La3Zn2Ga (Cmmm), (100) face, 5.2 Å thick film by DFT-HSE06 (remark: doubtful: it includes the strain energy of another functional's geometry) => specific surface energy 0.84 J m⁻²
Hf2Ti6C5 (Cm), Hf-site Mo (MoHf) (4-fold site), 1/4 substitution by DFT-r2SCAN => lattice constant a 10.68 angstrom, cell length b 6.183 angstrom, unit cell dimension c 6.128 angstrom, average distance from the impurity site to the 4 nearest atoms 2.158 angstrom, per-atom volume change ΔV/V0 -2.110 %